DFT results

Sc2GeN (space group P63/mmc) was studied in r²SCAN, harmonic, where its root-mean-square displacement of Ge along one axis at 298 K by r2SCAN equals 0.113 Å.

Within r²SCAN, harmonic, Pt4NaGe2 (space group P4_2/mnm, #136) is found to have a root-mean-square displacement of Ge along one axis at 298 K by r2SCAN of 0.0803 Å.